First-principles data

Crystal  Symmetry  Case  expt.  Theory  Remark  Result
body-centered cubic Ta  -  (110)-oriented surface, t$_{film}$ = 4.7 Å  Ta (Im-3m): mean surface energy 2.5 J/m² (solid-vapor, at the melting point)  DFT-PBE  -  E$_{surf}$ 2.40 J m⁻²
C1 Ge5 Si4 Sn2  P1, no. 1  -  -  HSE03  doubtful: the step to a band edge, which was taken from another method's bands, may not hold here  computed electronic gap between occupied and empty levels 0.000 eV
zinc-blende AlAs  F-43m  Hg substituting for Al, 1 in 27  undoped AlAs (F-43m): band gap 2.16 eV (approximate)  DFT-HSE06  doubtful: the step to a band edge, which was taken from another method's bands, may not hold here  computed width of the largest electronic gap close to E$_{F}$ 1.862 eV; computed electronic gap between occupied and empty levels 0.026 eV
gamma-TaNO  -  (001)-oriented surface, t$_{film}$ = 12.8 Å  -  DFT-PBEsol  -  IP 6.09 eV
zinc-blende GaP  F-43m, no. 216  neutral interstitial hydrogen, supercell of 32 atoms, under gallium-rich conditions  -  MACE-MPA-0 (machine-learned potential)  -  defect formation enthalpy ΔH$_{f}$ 1.24 eV
C4 Mo1 Si3  P3m1, no. 156  (11-20)-oriented surface, t$_{film}$ = 6.2 Å  -  DFT-PBE  -  E$_{surf}$ 2.20 J m⁻²
C1 N3 Ti8  Cmmm, no. 65  (100)-oriented surface, t$_{film}$ = 10.4 Å  -  DFT-r2SCAN  -  electron work function 3.48 eV
C4 Nb1 Si2 Ta1  P3m1, no. 156  neutral carbon vacancy defect (next to 3 Si and 1 Ta), 32 atoms per supercell, pure elements as reference  -  DFT-r2SCAN  -  defect formation enthalpy ΔH$_{f}$ 2.28 eV
Ge1 Si2  Cm, no. 8  gallium-for-germanium substitution (site 1 of 3), dopant: Ga, 25%  -  DFT-PBEsol  -  computed electronic gap between occupied and empty levels 0.000 eV
half-Heusler ScNiSb  -  (110)-oriented surface, t$_{film}$ = 6.4 Å  -  DFT-PBEsol  -  E$_{surf}$ 1.60 J m⁻²
ZrAlN2  P-3m1  -  -  DFT-PBE  -  DOS within ~0.4 eV of E$_{F}$ 0.244 states/eV per atom
Sb2Se2Te  R3m  neutral Te vacancy, under +3% of biaxial strain in the (0001) plane, 35-atom cell, from the pure elements  -  r2SCAN+rVV10  doubtful: it includes the strain energy of another functional's geometry  defect formation enthalpy ΔH$_{f}$ 1.56 eV